Calculations on ordered Hg0.5Zn0.5SiAs2 [I-4] with G0W0 from r²SCAN (with r²SCAN's spin-orbit coupling added) yield a calculated lowest direct energy gap at the G0W0 level including spin–orbit interaction of 1.46 eV and a calculated G0W0+SOC direct–fundamental gap difference of 0.00 eV. Calculations on the (10-10) surface of MgZnSi2O6 [R3] with DFT-r2SCAN yield a γ_surf of 1.10 J m-2. With DFT-r2SCAN, we obtain for AgTiIO6 [P312] a formation energy from the elements of -1.24 eV/atom. With r²SCAN+rVV10, we obtain for ruthenium dioxide(101) [Pnma] an electron work function of 5.58 eV. When RuO2 (P42/mnm) is measured, the work function is 4.9 eV. With band alignment in G0W0 (on r²SCAN's bands), we obtain for Li3Ba3Lu2ScO9(110) [C222_1] a G0W0 ionization potential of the most stable surface of 5.19 eV and an electron affinity from one-shot GW of 0.09 eV. Calculations on a neutral In vacancy in Mn2In2Ti4N5 [P-3m1] with DFT-r2SCAN yield a vacancy-induced change in total magnetic moment of 0.89 μB. With DFT-HSE06, we obtain for CuIn3P2S2 [P-4m2] a calculated bandgap of 1.02 eV. Calculations on ReAu11Bi6Sb12Te6(20-21) [P-3] with DFT-r2SCAN yield a γ_surf of 0.45 J m-2. Calculations on BaZnSi [P-6m2] with DFT-PBEsol yield a formation energy from the elements of -0.40 eV/atom. With DFT-HSE06, we obtain for Ba3SnTe4 [Cmm2] a calculated smallest direct band-gap energy E_g,dir of 2.41 eV and a ρ of 5.23 g/cm³. Calculations on YPt2GaSi [P4/nmm] with DFT-r2SCAN yield a magnetic moment of 0.00 μ_B/atom. With DFT-HSE06, we obtain for LiMg4RhF12 [Cmm2] a calculated bandgap of 3.26 eV. Calculations on Nb3Ni6Al2 [Im-3m] with DFT-r2SCAN yield a ρ of 7.98 g/cm³, an energy above the convex hull of competing phases of 43 meV per atom, a crystal binding energy relative to isolated atoms of 5.30 eV/atom and a total DOS at the Fermi energy of 0.82 per eV per atom. Calculations on ordered Hg0.25Cd0.75Ge0.5Si0.5P2 [P-4] with DFT-r2SCAN yield a formation energy from the elements of -0.19 eV/atom. Calculations on GaHf6N3 [P2_1/m] with DFT-r2SCAN yield a magnetic moment of 0.00 μ_B/atom. With DFT-HSE06, we obtain for Bi15CuTi15MoO56 [C2] a calculated band-gap energy (incl. SOC) of 1.73 eV. With r²SCAN+rVV10, we obtain for HfTa2Ge [P42/n] (face: (0 0 1)) a Wulff-averaged surface energy of 2.49 J m-2, a surface area fraction of the dominant form on the equilibrium crystal shape of 30 %, a degree of flatness of the equilibrium particle shape of 1, a particle elongation (Gibbs–Wulff construction) of 1.08, an equilibrium morphology sphericity of 0.96 and an E_form (5 nm NP) of -0.067 eV/atom. With DFT-r2SCAN, we obtain for Na15Sc7Ir8O30(310) [C2/m] a γ_surf of 1.30 J m-2. Calculations on InAl2Te3 [C2/m] with HSE06+D3 yield a volume per atom of 31.0 Å3/atom. Calculations on Tl4WO5(110) [I4] with r²SCAN+U yield a ΔE_ads of H2O of -0.51 eV. With DFT-r2SCAN, we obtain for Ir2Si [Pnma] a calculated bandgap of 0.00 eV. Calculations on YZrPd2 [Amm2] with DFT-r2SCAN yield a magnetic moment of 0.00 μ_B/atom. With DFT-r2SCAN, we obtain for Sc2SbTe [R-3m] a ρ of 5.51 g/cm³, an energy above the convex hull of competing phases of 34 meV per atom, a crystal binding energy relative to isolated atoms of 4.45 eV/atom and a total DOS at the Fermi energy of 0.53 per eV per atom. With r²SCAN+rVV10, we obtain for Cd4PS2Cl [I-4] a ρ of 4.61 g/cm³, an energy above the convex hull of competing phases of 38 meV per atom and a crystal binding energy relative to isolated atoms of 2.71 eV/atom. Calculations on Ni2ZnGe3(100) [P-4m2] (NM calculation) with DFT-r2SCAN yield a γ_surf of 1.17 J m-2. With DFT-r2SCAN, we obtain for Sc2Se [Pnma] a volume per atom of 20.5 Å3/atom. With DFT-HSE06, we obtain for CuAu2TaS4 [P-42m] a calculated bandgap of 1.58 eV. With DFT-r2SCAN, we obtain for Sc2TeSe [R-3m] a Wulff-averaged surface energy of 0.44 J m-2, a surface area fraction of the dominant form on the equilibrium crystal shape of 100 %, a degree of flatness of the equilibrium particle shape of 1, a particle elongation (Gibbs–Wulff construction) of 1.01, an equilibrium morphology sphericity of 0.81 and an E_form (5 nm NP) of -1.460 eV/atom. With DFT-r2SCAN, we obtain for CaTbFeCoSi4 [P21/m] a formation energy from the elements of -0.58 eV/atom. With DFT-r2SCAN, we obtain for Ca2Bi2Mg2O9 [P-3c1] a compression modulus of 121 GPa. With DFT-r2SCAN, we obtain for the (20-1) surface of Co5Ir2 [C2/m] a γ_surf of 2.42 J m-2. Calculations on HfRe2N6 [C2/c] with r²SCAN+rVV10 yield a calculated bandgap of 1.31 eV.